* trigonal ordered Ga₀.₇₅Al₀.₂₅P₀.₅Sb₀.₅ in P3m1, (112̄0)-oriented surface, 8.2 Å thick film: DFT-r2SCAN ionization energy 5.2 eV
* hexagonal ordered In₀.₅Ga₀.₅Se₀.₅Te₀.₅ in P6₃mc, sheet, 2 monolayers: MS1 (remark: doubtful) ionization energy 5.8 eV
* monoclinic Bi₃AsS₃ in P2₁/m, (010)-oriented surface, 8.2 Å thick film: r²SCAN+D3(BJ) ionization energy 5.1 eV
* CdMn₂Br₆, neutral V_Mn defect in a sheet, 36 atoms per supercell: DFT-HSE06 ionization energy 6.7 eV
* trigonal CsHgBiF₆ in P312, (112̄0)-oriented surface, 12.5 Å thick film: DFT-r2SCAN ionization energy 6.9 eV
* orthorhombic Ag₃AsS₄ (silver tetrathioarsenate) in Pmn2₁, (100)-oriented surface, 11.6 Å thick film: r²SCAN+D3(BJ)-ATM ionization energy 5.9 eV
* monoclinic MoSi₂O₆ in C2/c, (001)-oriented surface, 7.3 Å thick film: DFT-PBEsol ionization energy 6.1 eV
* monoclinic Sr₂SnS₃ in C2/c, (001)-oriented surface, 7.9 Å thick film: HSEsol ionization energy 4.1 eV